DFT results

Q: What does mTASK give for the (100) surface of Pt2Ni8Ga in C2/m, monoclinic (film thickness 12.3 Å)?
A: The WF is 4.36 eV.

Q: What does HISS give for the (10-10) surface of Co2AuCuSn4 in P-3m1, trigonal (film thickness 3.5 Å)?
A: The WF is 4.69 eV.

Q: What does DFT-PBEsol give for the (010) surface of PdTeSe in P21/m, monoclinic (film thickness 7.8 Å)?
A: The WF is 4.74 eV.

Task: estimate the DFT-PBEsol result for the (100) surface of HfZn8 in I4/mmm, tetragonal (film thickness 8.3 Å).
Answer: WF 4.37 eV

Q: What does hybrid DFT (HSE06) give for the (100) surface of orthorhombic lanthanum titanium trioxide in Pnma, orthorhombic (film thickness 11.2 Å)?
A: The WF is 2.87 eV.

Q: What does hybrid DFT (HSE06) give for the (001) surface of BaAg4As2 in P42/mnm, tetragonal (film thickness 6.4 Å)?
A: The WF is 4.07 eV.

Task: estimate the HSEsol result for the (100) surface of TiNi3Al4 in I4/mmm (3.9 Å film).
Answer: WF 4.25 eV

Task: estimate the DFT (r2SCAN) result for the (001) surface of Ba4InO in I41/a (18.0 Å film).
Answer: WF 2.03 eV

When TiB2 (P6/mmm) is measured, the work function is 3.88 eV (thermionic constant term, thermionic emission).
Q: What does DFT-PBEsol give for the (10-11) surface of AlB2-type titanium diboride in P6/mmm, hexagonal (film thickness 12.1 Å)?
A: The WF is 4.61 eV.

Task: estimate the hybrid DFT (HSE06) result for the (100) surface of WZnAl2 in I-4m2, tetragonal (film thickness 9.2 Å).
Answer: WF 4.19 eV

Task: estimate the hybrid DFT (HSE06) result for the (001) surface of Mg3ZnIn in C2/m, monoclinic (film thickness 9.3 Å).
Answer: WF 4.19 eV

Task: estimate the hybrid DFT (HSE06) result for the (10-10) surface of Y3Ir2NiAl3 in P-62m, hexagonal (film thickness 17.9 Å).
Answer: WF 3.05 eV

Q: What does optPBE-vdW give for a (001) film of SrMgZn (about 8 Å thick (on the ordered crystal's own axes), with Ca for the outermost Sr)?
A: The WF is 2.77 eV.

Q: What does r2SCAN+SOC give for the (110) surface of CrPd4 in I4/m, tetragonal (film thickness 4.3 Å) (remark: not the ground state)?
A: The WF is 4.73 eV.

Task: estimate the HSE06+D3(BJ) result for a nanosheet of TaWS4 in Pmmn, orthorhombic (1 monolayer).
Answer: WF 6.07 eV

Q: What does SG4 give for the (100) surface of SrNi2Si in Pmmn (4.0 Å film)?
A: The WF is 3.23 eV.

Task: estimate the HISS result for the (110) surface of IrNi3 in P4/mmm, tetragonal (film thickness 9.2 Å) (remark: doubtful: the cells may be in different spin or electronic states, so their differences needn't come from the stated change).
Answer: WF 4.61 eV

Q: What does DFT (r2SCAN) give for the (10-11) surface of Ti2V2W3 in R-3m (7.5 Å film)?
A: The WF is 3.66 eV.

Q: What does DFT-PBEsol give for the (11-20) surface of SrAl in R-3m (8.9 Å film)?
A: The WF is 3.21 eV.

Q: What does vdW-DF3-opt2 give for the (100) surface of Sc2AgGa2 in P4/mbm, tetragonal (film thickness 13.4 Å)?
A: The WF is 3.89 eV.

Q: What does DFT-PBEsol give for the (100) surface of Cs2RbNbOF5 in I4mm, tetragonal (film thickness 13.3 Å)?
A: The WF is 2.00 eV.

Task: estimate the DFT (r2SCAN) result for the (001) surface of Ir2O2F3 in C2/c, monoclinic (film thickness 13.6 Å).
Answer: WF 6.01 eV

Measurements on the (110) surface of Fe (Im-3m) find a work function of 5 eV (single crystal, (110) face, clean surface).
Q: What does DFT (r2SCAN) give for the (110) surface of α-iron (film thickness 11.8 Å)?
A: The WF is 4.89 eV.

Q: What does vdW-DF-cx give for the (10-10) surface of La6IrSn2 in P-62m, hexagonal (film thickness 7.3 Å)?
A: The WF is 1.95 eV.

Task: estimate the DFT (r2SCAN) result for the (10-11) surface of Ca4S3 in R-3m (10.2 Å film).
Answer: WF 3.75 eV

Q: What does HSEsol give for a slab cut parallel to the (100) plane of BaPdGe3 (ca. 9 Å thick)?
A: The WF is 3.84 eV.

Q: What does HSE12s give for a slab cut parallel to the (10-10) plane of Co2Ni2Cu (slab thickness of about 8 Å, indexed in the ordered cell, Ni atoms nearest the surface replaced with Pd) (remark: doubtful)?
A: The WF is 3.97 eV.

Task: estimate the DFT-PBEsol result for the (001) surface of Pt5Ni4 in C2/m, monoclinic (film thickness 15.1 Å).
Answer: WF 5.01 eV

Task: estimate the rev-vdW-DF2 result for a slab cut parallel to the (11-20) plane of NbRuCo (approximately 8 Å thick, with Cu on the outermost Co sites).
Answer: WF 5.10 eV

Task: estimate the DFT (r2SCAN) result for the (100) surface of Y2ScIn2 in P4/mbm, tetragonal (film thickness 11.7 Å).
Answer: WF 3.34 eV

Task: estimate the DFT (r2SCAN) result for the (110) surface of ordered MgZr0.5Ti0.5 in P4mm, tetragonal (film thickness 4.2 Å).
Answer: WF 3.42 eV

Task: estimate the BEEF-vdW result for the (11-20) surface of HfTa2Nb2 in R-3m, rhombohedral (film thickness 11.7 Å).
Answer: WF 4.71 eV